We ran PBEsol on tetragonal Al8 Ru1 (space group No. 139) and found that its lowest optical-branch frequency at the BZ center (negative for an imaginary mode) is 124.1 1/cm.

We ran r2SCAN on a (110)-oriented cubic Nb2 Ti1 V1 surface (space group No. 216) (d$_{slab}$ = 4.5 Å) (remark: doubtful: the cells may be in different spin or electronic states, so their differences needn't come from the stated change) and found that its magnetization M is 0.77 Bohr magnetons per atom.

We ran HSE06 on a neutral missing Au atom (next to 6 Au and 8 Zn) in tetragonal Au4 Ni1 Zn3 (space group No. 123) (32-site supercell) and found that its N(E) within ~0.4 eV of E$_F$ is 0.290 states/eV per atom.

When tetragonal Ca2 Cu1 Ga4 Ni3 (space group No. 115) is calculated with PBEsol, the N(E) within ~0.4 eV of E$_F$ is 0.578 states/eV per atom.